| Formula | Symmetry | System | Theory | κL,max/κL,min at 300 K from the r²SCAN+U phonon BTE | Γ_4ph/Γ_total of heat-carrying phonons at 300 K (r2SCAN+U, BTE) [%] |
|---|---|---|---|---|---|
| thallium radium cobalt fluoride (TlRaCoF6) | F-43m, no. 216 | temperature: 300 | r2SCAN+U | 1.00 | 18 |